DFT results

We ran r2SCAN+U on Tl2CuNiCl6 (I4/mmm, tetragonal) and found that its EFG Vzz (Tl) is 2.18 ×10²¹ V/m², its electric field gradient asymmetry η at the thallium nucleus is 0.00, its EFG Vzz (Cu) is -13.1 ×10²¹ V/m², its electric field gradient asymmetry η at the copper nucleus is 0.00, its magnitude of e²qQ/h at the Cu site is 69.5 MHz and its highest nuclear quadrupole resonance frequency of copper is 34.8 MHz. When Li4SrN2 (I4_1/amd, tetragonal) is calculated with r2SCAN, the EFG Vzz (Sr) is -7.90 ×10²¹ V/m², the electric field gradient asymmetry η at the strontium nucleus is 0.00, the magnitude of e²qQ/h at the Sr site is 58.2 MHz, the highest nuclear quadrupole resonance frequency of strontium is 9.70 MHz, the EFG Vzz (N) is -0.60 ×10²¹ V/m² and the electric field gradient asymmetry η at the nitrogen nucleus is 0.88.